{"formula": "tetragonal ZnV2O4", "xc": "MS-B86bl", "remark": "doubtful: it includes the strain energy of another functional's geometry", "formation energy [eV per atom]": -2.03}
{"formula": "BiPO4", "sg": "I41/a, no. 88", "xc": "SCAN", "calculated E_g (direct) [eV]": 4.092}